Calculated properties

Sc3S4 [C2/m] was studied in HSE12s, where its volume equals 20.0 Å³ per atom.